Calculated properties

| formula | case | method | remark | defect formation energy E^f[X^q] for q = +1 [eV] | defect formation energy E^f[X^q] for q = 0 [eV] |
|---|---|---|---|---|---|
| N on O's site in amorphous In-Ga-Zn oxide (In:Ga:Zn = 3:2:1) | at an O site originally bonded to Ga at 2.00 Å, In at 2.15 Å, In at 2.17 Å, In at 2.23 Å, Fermi level at the conduction band minimum, against ½N2 and ½O2 | HSE06 (relaxed in HSE06) | a learned potential made the glass; not checked against measurements, and a related check on crystals missed; one site in one model | 5.82 | 5.07 |